First-principles data

| Formula | Case | Method | Remark | Ground-state intrinsic atomic orbital charge q_IAO of Hf [e] |
|---|---|---|---|---|
| orthorhombic Hf0.5Zr0.5O2(100) on amorphous SiO2 | Hf atom (bonded to 5 O at 1.97 to 2.09 Å; 3.8 Å from the defect's centre; 1.5 Å into the orthorhombic Hf0.5Zr0.5O2 from the interface) at an O vacancy with added N (charge +5; 1.0 Å into the amorphous SiO2 from the interface) in a stack | HSE06 | one small model of the interface; the alloy is an ordered stand-in; includes a wider rearrangement of the stack; atoms move off their sites; the passivant doesn't stay bonded at the defect | 1.57 |